Calculated properties

Q: What does r2SCAN give for monoclinic Cu₂CdSnSSe₃ (Cm) (+2% [010] uniaxial strain) (remark: without LO-TO splitting)?
A: The highest zone-center phonon frequency is 310 cm⁻¹.

Q: What does PET-MAD-S 1.6 (machine-learned potential) give for tetragonal Ti-Ta-W-Mo compound TiTaW₂Mo₄ (P4/mmm) (remark: without LO-TO splitting)?
A: The highest zone-center phonon frequency is 255 cm⁻¹.

Q: What does HSE06 give for monoclinic zirconium aluminum gallium carbide (Zr₆Al₂GaC₃) (C2/m) (biaxial ε_∥ = -3%, (001) plane) (remark: without LO-TO splitting)?
A: The highest zone-center phonon frequency is 646 cm⁻¹.

Q: What does PET-OMat-S+D3(BJ) (machine-learned potential) give for CuAgB2S4 (I-4) (-1.2% biaxial strain in the (100) plane) (remark: without LO-TO splitting)?
A: The highest zone-center phonon frequency is 674 cm⁻¹.